{"formula": "trigonal Ag3C6FeN6", "sg": "#162", "xc": "WC", "total magnetic moment per atom [μ_B/atom]": 0.06}